Simulation summary

Crystal; Space group; System; measured; Method; Result
ordered GeTe₀.₇₅Se₀.₂₅; R3m, #160; -; -; HSE06; calculated Eg^dir 0.48 eV
spinel ZnGa2O4; Fd-3m; (100) surface; -; r2SCAN; γ_surf 1.38 J/m^2
SnCdCuAgSe₄; I4̄, #82; (103) surface plane; -; r2SCAN+rVV10; γ_surf 0.51 J/m^2
BiAgGeTe₃; Imm2, #44; -; -; HSE06 with spin-orbit coupling; calculated electronic band gap 0.00 eV
CuCa₅O₆; C2/m, #12; -; -; r2SCAN+U; "mass density 3.81 g cm⁻³; decomposition energy (negative if stable) 79 meV/atom"
Ir₂Y₂O₇; Fd3̄m, #227; -; -; r2SCAN+rVV10; bulk modulus B 223 GPa
SnPb₃Te₄; P4/mmm, #123; (110) surface plane; -; r2SCAN+rVV10; IP 4.53 eV
GaN; -; -; band gap 3.44 eV (direct); r2SCAN; calculated electronic band gap 2.35 eV
Ni₄Mn; Cmmm, #65; -; -; r2SCAN, for its lowest face; "surface energy 2.17 J/m^2; WF 4.70 eV"
cubic Ca₃N₂; -; spin polarization neglected; -; r2SCAN; cell volume per atom 18.5 Å^3/atom
Rb₃I₂Br; Immm, #71; -; -; QSGW with the vertex; "fundamental gap from vertex-corrected quasiparticle self-consistent GW 6.89 eV; minimum direct band gap from QSGW with vertex corrections 6.89 eV"
BiInTeO6; P-31c; (11-24) surface; -; r2SCAN; γ_surf 0.95 J/m^2